Task: estimate the r2SCAN on HSE06 geometries result for a Ge–Ge defect pair (Ge_{Al}–Ge_{Al}) in AlN (charge +1, spin 1/2, about Cs symmetry, nucleus: Ge with 4 N at 1.82 to 1.89 Å, part of the defect, 3.22 Å from the atom with the most spin) (remark: this charge is never the stable one).
Answer: ⁷³Ge quadrupolar coupling constant -8.77 MHz and Voronoi spin population of the atom 0.018 electrons

Q: What does DD-PBE0 on HSE06 geometries give for Ge-site Tc (Tc_{Ge}) in argutite (GeO2) (charge -1, spin 1, about D2h symmetry, nucleus: Ge with 6 O at 1.85 to 1.93 Å, 3.42 Å from the atom with the most spin, mean of 4 alike)?
A: The ⁷³Ge quadrupolar coupling constant is 11.1 MHz and the Voronoi spin population of the atom is -0.001 electrons.